Computed values

Cd6SSe4Te in No. 156 by Stillinger-Weber (force field) => bulk elastic modulus 52 GPa
FeCoSn2Si2 in No. 5 by DFT-PBEsol => bulk elastic modulus 150 GPa
Cs2N3I in No. 127 by DFT-PBEsol => bulk elastic modulus 15 GPa
Ta2ZrN3 in Ima2 by DFT-PBEsol => bulk elastic modulus 286 GPa
MoNiAl in No. 187 by SevenNet-0 (machine-learned potential) => bulk elastic modulus 214 GPa
HfZr3Au4Al4 in Imm2 by MACE-MPA-0 (machine-learned potential) => bulk elastic modulus 121 GPa
Ca2CoZnO2Se2 in P3m1 by DFT-PBEsol (remark: not the ground state) => bulk elastic modulus 69 GPa
AgBO2 in I-42d by PET-MAD-S 1.6 (machine-learned potential) => bulk elastic modulus 200 GPa